Computed values

According to PBE, RuNiGeSi [P21] (+1% uniaxial strain along [010], other dimensions held) has a strain-induced change in total energy of 1.006 meV/atom and a uniaxial normal stress (compression negative) of 2.510 GPa.
According to PET-OMat-S (machine-learned potential), rhombohedral ordered In0.5Ga0.5N [R3m] (uniaxial ε_[0001] = +1%, ε_⊥ = 0) has a strain-induced change in total energy of 1.231 meV/atom and a uniaxial normal stress (compression negative) of 2.855 GPa.
According to PET-MAD-S 1.6 (machine-learned potential), a sheet of C (+3% uniaxial strain along a shortest lattice vector) has a strain-induced change in total energy of 20.38 meV/atom and a 2D uniaxial stress σ (positive in tension) of 8.126 N/m.
At the rigid-ion Morse (force field) level, cubic barium titanate (+2% [001] uniaxial strain) shows a strain-induced change in total energy of 1.988 meV/atom and a uniaxial normal stress (compression negative) of 2.445 GPa.
At the PET-OMat-S (machine-learned potential) level, orthorhombic MnFe2Ni9 [Cmmm] (+3% (100) biaxial strain, out-of-plane dimension fixed) shows a strain-induced change in total energy of 25.52 meV/atom and a direction-averaged in-plane stress σ_ip (positive for tension) of 11.43 GPa.
At the PET-MAD-S 1.6 (machine-learned potential) level, trigonal NbSi7C8 [P3m1] (+3% (0001) biaxial strain, out-of-plane dimension fixed) shows a strain-induced change in total energy of 31.28 meV/atom and a direction-averaged in-plane stress σ_ip (positive for tension) of 14.50 GPa.
According to PBEsol, CuGa5Se8 [P-42m] (-2.4% uniaxial strain along [110]) has a strain-induced change in total energy of 3.629 meV/atom and a uniaxial normal stress (compression negative) of -2.081 GPa.
According to PBEsol, a two-dimensional (2D) nanosheet of ordered Hf0.8Ti0.2Se2 (both in-plane lattice constants changed by -1%) has a strain-induced change in total energy of 2.134 meV/atom and an average in-plane stress σ_2D (+ tensile, − compressive) of -0.807 N/m.
At the GFN1-xTB (tight binding) level, trigonal ordered In0.5Ga0.5P [P3m1] (biaxially strained by -1.6% in the (0001) plane) shows a strain-induced change in total energy of 5.661 meV/atom and a direction-averaged in-plane stress σ_ip (positive for tension) of -2.401 GPa.
According to PET-OMat-S (machine-learned potential), orthorhombic Ru3Pt [Pmm2] (-0.8% [010] uniaxial strain) has a strain-induced change in total energy of 1.231 meV/atom and a uniaxial normal stress (compression negative) of -3.409 GPa.
At the PBEsol level, monoclinic In6P5Sb [Cm] (-1% [100] uniaxial strain) shows a strain-induced change in total energy of 0.468 meV/atom and a uniaxial normal stress (compression negative) of -0.550 GPa.
According to r2SCAN, orthorhombic HfSn2GeO8 [Pmmm] (biaxially strained by +1.6% in the (100) plane) has a strain-induced change in total energy of 6.226 meV/atom and a direction-averaged in-plane stress σ_ip (positive for tension) of 5.525 GPa.